r2SCAN+rVV10 run on K2Na2HgAs2 [R-3m] finished: principal EFG component V_zz at the K site = 0.78 ×10²¹ V/m², asymmetry parameter of the electric field gradient at K = 0.00, absolute value of eQV_zz/h at the potassium nucleus = 1.13 MHz, highest K NQR frequency = 0.567 MHz, principal EFG component V_zz at the Na site = 1.48 ×10²¹ V/m², asymmetry parameter of the electric field gradient at Na = 0.00
r2SCAN run on MgNiRuP2 [I-4m2] finished: principal EFG component V_zz at the Mg site = -0.48 ×10²¹ V/m², asymmetry parameter of the electric field gradient at Mg = 0.00, absolute value of eQV_zz/h at the magnesium nucleus = 2.32 MHz, highest Mg NQR frequency = 0.697 MHz, principal EFG component V_zz at the Ni site = -1.74 ×10²¹ V/m², asymmetry parameter of the electric field gradient at Ni = 0.00
r2SCAN+rVV10 run on C28H30O2S2 [P-1] finished: principal EFG component V_zz at the O site = -17.3 ×10²¹ V/m², asymmetry parameter of the electric field gradient at O = 0.29, absolute value of eQV_zz/h at the oxygen nucleus = 10.7 MHz, highest O NQR frequency = 3.16 MHz, principal EFG component V_zz at the S site = 15.8 ×10²¹ V/m², asymmetry parameter of the electric field gradient at S = 0.45
r2SCAN run on ordered Sr0.75Ca0.25O [Pm-3m] finished: principal EFG component V_zz at the Sr site = -0.054 ×10²¹ V/m², asymmetry parameter of the electric field gradient at Sr = 0.00, absolute value of eQV_zz/h at the strontium nucleus = 0.399 MHz, highest Sr NQR frequency = 0.067 MHz, principal EFG component V_zz at the Ca site = 0.00 ×10²¹ V/m²